amorphous HfO2 surface with 6.7 OH groups per nm², band of the O-H stretch of hydrogen-bonded OH bonded to Hf (one mode per cell), slab model with a cell area of 1.2 nm² by r²SCAN+rVV10 (remark: such values missed their lab check in r2SCAN+rVV10; one small patch, and a learned potential made the glass) => harmonic vibrational wavenumber ν̃ 3647 cm^-1, harmonic frequency with H replaced by D 2656 cm^-1
clean GaN(0001)-2×2 with Ga adatoms, band of the Ga-H stretch of GaH bonded to three N (one mode per cell) at the reacting site after the step H2(g) → H* + H* (at an adatom and the nearest rest atom (bare Ga and bare Ga)), 1.0 nm² cell by rev-vdW-DF2 (remark: the product may have lower forms) => harmonic vibrational wavenumber ν̃ 1905 cm^-1
H/Si(110) (H-capped everywhere but the reacting site), band of the symmetric Ge-H stretch of GeH3 bonded to Si (one mode per cell) at the reacting site after the step GeH4(g) → GeH3* + H* (at two bonded surface atoms (bare Si and bare Si)), slab model with a cell area of 1.3 nm² by rev-vdW-DF2 (remark: the product may have lower forms) => harmonic vibrational wavenumber ν̃ 2032 cm^-1
gaseous Nb(SH), name: (sulfanyl)niobium by ωB97X-D3(BJ) => harmonic normal-mode frequency no. 1 of 3 counted from the lowest 385 cm^-1, harmonic normal-mode frequency no. 2 of 3 counted from the lowest 538 cm^-1, harmonic normal-mode frequency no. 3 of 3 counted from the lowest 2694 cm^-1